DFT results

MgCr5S8 (I-4m2) by DFT-PBEsol -> lattice constant a 7.065 Å, lattice constant c 9.991 Å